First-principles data

1. the gas-phase dissociative electron attachment e⁻ + MoO(OMe)2 → MoO(OMe) + OCH3⁻: CCSD(T)//ωB97X-D3(BJ) (remark: not checked against measurements; some of this molecule's thresholds have a large triples correction; a ground state's spin is unsure) thermodynamic threshold energy at 0 K 2.46 eV
2. e + SiFClBr → F + SiClBr+ + 2e (dissociative ionization, gas phase): ωB97M-V//ωB97X-D3(BJ) (remark: not checked against measurements) thermodynamic threshold energy at 0 K 13.93 eV